Calculated properties

[r2SCAN] FeCoB₂ [Amm2, no. 38]: magnetic moment per atom = 0.00 μB/atom
[r2SCAN+U] TlCrP₂O₇ [P2₁/c, no. 14]: magnetic moment per atom = 0.00 μB/atom
[r2SCAN] NiPd6Au [P4/mmm]: magnetic moment per atom = 0.35 μB/atom
[r2SCAN] CaMnRhGe2 [I-4m2]: magnetic moment per atom = 0.00 μB/atom
[r2SCAN+U+rVV10] CsIn₂TiBr₆ [Cm, no. 8]: magnetic moment per atom = 0.00 μB/atom
[r2SCAN+rVV10] Na₂LiPuBr₆ [R3, no. 146]: magnetic moment per atom = 0.50 μB/atom
[r2SCAN] Ti₆RhZn [Pm3̄, no. 200]: magnetic moment per atom = 0.47 μB/atom
[r2SCAN+rVV10] K₃NpTi₂Te₆ [C2/m, no. 12]: magnetic moment per atom = 0.50 μB/atom